crystal & space group & method & result \\
\hline
Zn$_{2}$HfPbO$_{6}$ & No. 146 & r²SCAN & calculated band gap E$_{g}$ 1.50 eV \\
V$_{2}$Co & No. 140 & DFT-LDA & average DOS within approximately ±0.2 eV of the Fermi level 1.143 states/eV per atom \\